DFT results

Calculations on bismuth replacing selenium in ordered Mg0.125Zn0.875Se (F-43m) (ordered alloy, 16e site, CN = 4 (Zn), mean bond 2.47 Å) with DFT-HSE06 yield a distance from the Bi atom to its nearest neighbour, Zn (charge -1) of 2.58 Å and a displacement of the Bi atom from the lattice site (charge -1) of 0.01 Å.